Calculated properties

Calculations on Lu2SiSe (R-3m) with MACE-MPA-0 (machine-learned potential) yield an elastic constant C44 of 63.28 GPa, a Poisson's ratio (Hill average) of 0.253, a longitudinal speed of sound in a polycrystal of 3.967 km/s, a transverse speed of sound in a polycrystal of 2.282 km/s and an elastic Debye temperature of 265.2 K.

Calculations on Mg2SiO4 (P-3m1, No. 164) (-2.25% uniaxial strain along [1-100]) with MGGAC yield a median energy of the optical transitions of 13.93 eV.

Calculations on PdNi7Si8 (Cm, No. 8) with MACE-MPA-0 (machine-learned potential) yield a lowest optical phonon at the zone centre (negative if imaginary) of 80.32 cm⁻¹.

With PBEsol, we obtain for ordered Mg0.5Zn0.5Al2O4 (Amm2, No. 38) a volume of 9 Å³ per atom.

Calculations on ordered Al2S1.5SeTe0.5 (Cm, No. 8) with rev-vdW-DF2 yield a formation energy of -0.9 eV per atom.

With PBEsol, we obtain for TiNiCu4Al2 (Pmmm, No. 47) (-1% biaxial strain in the (010) plane) a volume of 12 Å³ per atom.

With HLE16, we obtain for LiBaOH (P4/nmm) a calculated smallest direct gap of 3.561 eV.

With SevenNet-0 (machine-learned potential), we obtain for Ta6ON5 (I4/mmm, No. 139) a lowest optical phonon at the zone centre (negative if imaginary) of 52.35 cm⁻¹.